{"compound": "(101)-oriented alpha-cristobalite SiO₂ with 4.9 Q3 Si-OH surface sites per nm²", "system": "band of the bend of OH bonded to Si (mixed with the Si-O stretch of OH bonded to Si; motion of the slab's own bonds; the higher in wavenumber of 2 such; 2 modes per cell) at the reacting site after the step O-SiMe3* + AlCl3 → O-AlCl2* + SiMe3Cl (earlier: SiMe3(NMe2) binds at O-H and loses NMe2 as HNMe2), computational cell 1.6 nm² in area", "method": "r2SCAN+rVV10", "remark": "such values missed their lab check in r2SCAN+rVV10; the product may have lower forms", "harmonic wavenumber of the lowest mode in the band [cm-1]": 964, "highest harmonic normal-mode frequency within the band [cm-1]": 986}